Computed values

crystal  symmetry  case  theory  remark  formation energy [eV]
GeSb₂STe₃  R3m  neutral S vacancy (V_S), 28-atom host supercell, chemical potentials taken from the elemental phases  rev-vdW-DF2  -  1.47
ZnCd₂MgS₄  Pm  neutral Cu in an interstitial position (Cuᵢ), 32-atom host supercell, chemical potentials taken from the elemental phases  DFT-r2SCAN  -  2.60
TiNbC2  P4/mmm  neutral Ti-on-Nb antisite, 32-atom cell, from the pure elements  vdW-DF2  doubtful: it includes the strain energy of another functional's geometry  -1.07
Mg₂Li₃  P-1  neutral Mg vacancy (V_Mg), in the lithium-rich limit, using a cell of 35 atoms  DFT-PBEsol  doubtful: it includes the strain energy of another functional's geometry  0.67
SiGe₅N₈  Pm  neutral Ge vacancy (V_Ge) (site 3 of 5), 28-atom host supercell, chemical potentials taken from the elemental phases  DFT-r2SCAN  doubtful: it includes the strain energy of another functional's geometry  9.29
InCu3O2  R-3m  neutral O vacancy, 24-atom cell, from the pure elements  revPBE  -  2.01
Ga2Al4PAs5  P3m1  neutral As vacancy (site 2 of 5), 36-atom cell, from the pure elements  PET-OMat-S (machine-learned potential)  -  3.02
Mo₃WS₃Te₅  Cm  neutral Mo vacancy (V_Mo) (site 3 of 3), 24-atom host supercell, chemical potentials taken from the elemental phases  DFT (LDA)  doubtful: it includes the strain energy of another functional's geometry  4.59